[ωB97M-V//r2SCAN+rVV10] Si(100)-(2×1), with one NH2 and one H on each dimer, and every NH2 on the same side of the row, reaction NH2* + BuSH → SBu* + NH3 (BuSH = butanethiol), 1.18 nm² cell (remark: r2SCAN+rVV10 missed its lab check on barriers): activation barrier from the adsorbed state = 0.60 eV, apparent barrier (transition state vs. separated reactants) = 0.03 eV
[ωB97M-V//r2SCAN+rVV10 with a CCSD(T) cluster correction] α-cristobalite SiO2(101) surface with a single-silanol density of 4.9 nm⁻², reaction O-SiH2I* + NH3 → O-SiH2(NH2)* + HI (co-reactant's ligand exchange; following O-H* + SiH2I2 → O-SiH2I* + HI; the grafted Si is bonded to one O of the surface), 1.63 nm² surface cell (remark: r2SCAN+rVV10 missed its lab check on barriers; a lower path may exist; the saddle covers only part of the step): activation energy from the adsorbed state = 0.66 eV, apparent activation energy (TS relative to the separated reactants) = 0.02 eV, ΔE‡_rev (referenced to an intermediate) = 0.53 eV, max(Ej − Ei) over all states i and later states j of the reaction path, including the desorbed state = 0.66 eV